Simulation summary

Calculations on MgSi₄C₄ (space group R3̄m) with an optimally tuned hybrid (PBE-based) yield a calculated band gap indirectness (E_dir − E_g) from the optimally tuned hybrid of 1.84 eV, a SR exact-exchange weight from optimal tuning of 21.4 % and a Wannier function spread (tuning orbital) of 2.16 Å².
Calculations on hexagonal lanthanum oxide with an optimally tuned hybrid (PBE-based, with a spin-orbit correction) yield a calculated band gap indirectness (E_dir − E_g) from the optimally tuned hybrid of 0.13 eV.
With an optimally tuned hybrid (PBE-based, with a spin-orbit correction), we obtain for Ba3TeO6 (space group P21/c) a calculated band gap indirectness (E_dir − E_g) from the optimally tuned hybrid of 0.00 eV.
With an optimally tuned hybrid (PBE-based, with a spin-orbit correction), we obtain for NaZn₂InTe₄ (space group I4̄2m) a calculated band gap indirectness (E_dir − E_g) from the optimally tuned hybrid of 0.00 eV.
With an optimally tuned hybrid (PBE-based, with a spin-orbit correction), we obtain for MgMoSeO6 (space group P21212) a calculated band gap indirectness (E_dir − E_g) from the optimally tuned hybrid of 0.04 eV.
Calculations on AlSi₄C₄N (space group Pmc2₁) with an optimally tuned hybrid (PBE-based) yield a calculated band gap indirectness (E_dir − E_g) from the optimally tuned hybrid of 0.52 eV, a SR exact-exchange weight from optimal tuning of 28.6 % and a Wannier function spread (tuning orbital) of 1.88 Å².
Calculations on Mg6(NO3)(OH)7F4 (space group P21) with an optimally tuned hybrid (PBE-based) yield a calculated band gap indirectness (E_dir − E_g) from the optimally tuned hybrid of 0.16 eV, a SR exact-exchange weight from optimal tuning of 41.6 % and a Wannier function spread (tuning orbital) of 0.79 Å².
Calculations on La₄Si₂O₇S₃ (space group I4₁/amd) with an optimally tuned hybrid (PBE-based, with a spin-orbit correction) yield a calculated band gap indirectness (E_dir − E_g) from the optimally tuned hybrid of 0.00 eV.
Calculations on YScO₄H₂ (space group R3̄m) with an optimally tuned hybrid (PBE-based, with a spin-orbit correction) yield a calculated band gap indirectness (E_dir − E_g) from the optimally tuned hybrid of 0.26 eV.
With an optimally tuned hybrid (PBE-based, with a spin-orbit correction), we obtain for Ag₂Zn₂GeSiTe₆ (space group P2₁) a calculated band gap indirectness (E_dir − E_g) from the optimally tuned hybrid of 0.04 eV.
With an optimally tuned hybrid (PBE-based, with a spin-orbit correction), we obtain for molybdenum trioxide (space group R3c) a calculated band gap indirectness (E_dir − E_g) from the optimally tuned hybrid of 0.10 eV.
Calculations on Sc₆Si₁₀O₂₉ (space group C2) with an optimally tuned hybrid (PBE-based) yield a calculated band gap indirectness (E_dir − E_g) from the optimally tuned hybrid of 0.23 eV, a SR exact-exchange weight from optimal tuning of 35.0 % and a Wannier function spread (tuning orbital) of 0.91 Å².
With an optimally tuned hybrid (PBE-based), we obtain for SmHfZr₄GeNbO₁₆ (space group P2) (remark: 4f levels left out) a calculated band gap indirectness (E_dir − E_g) from the optimally tuned hybrid of 0.00 eV, a SR exact-exchange weight from optimal tuning of 25.4 % and a Wannier function spread (tuning orbital) of 1.00 Å².
Calculations on GaAlGeSiAs2 (space group P3m1) with an optimally tuned hybrid (PBE-based, with a spin-orbit correction) yield a calculated band gap indirectness (E_dir − E_g) from the optimally tuned hybrid of 0.02 eV.
Calculations on NaIrSe₂ (space group P3̄m1) with an optimally tuned hybrid (PBE-based, with a spin-orbit correction) yield a calculated band gap indirectness (E_dir − E_g) from the optimally tuned hybrid of 0.13 eV.
Calculations on GeRuSe (space group Pmn2₁) with an optimally tuned hybrid (PBE-based, with a spin-orbit correction) yield a calculated band gap indirectness (E_dir − E_g) from the optimally tuned hybrid of 0.23 eV.
Calculations on CsMgP₇ (space group P2₁2₁2₁) with an optimally tuned hybrid (PBE-based, with a spin-orbit correction) yield a calculated band gap indirectness (E_dir − E_g) from the optimally tuned hybrid of 0.02 eV.
With an optimally tuned hybrid (PBE-based, with a spin-orbit correction), we obtain for Ba(IO3)2·H2O (space group P-1) a calculated band gap indirectness (E_dir − E_g) from the optimally tuned hybrid of 0.08 eV.
With an optimally tuned hybrid (PBE-based), we obtain for carbon (space group Immm) a calculated band gap indirectness (E_dir − E_g) from the optimally tuned hybrid of 0.19 eV, a SR exact-exchange weight from optimal tuning of 23.2 % and a Wannier function spread (tuning orbital) of 1.86 Å².
With an optimally tuned hybrid (PBE-based, with a spin-orbit correction), we obtain for Pd₂I₃Br (space group P1̄) a calculated band gap indirectness (E_dir − E_g) from the optimally tuned hybrid of 0.04 eV.
Calculations on GeO2 (space group Pbca) with an optimally tuned hybrid (PBE-based, with a spin-orbit correction) yield a calculated band gap indirectness (E_dir − E_g) from the optimally tuned hybrid of 0.01 eV.
Calculations on LiBO2 (space group P21/c) with an optimally tuned hybrid (PBE-based) yield a calculated band gap indirectness (E_dir − E_g) from the optimally tuned hybrid of 0.00 eV, a SR exact-exchange weight from optimal tuning of 38.8 % and a Wannier function spread (tuning orbital) of 0.92 Å².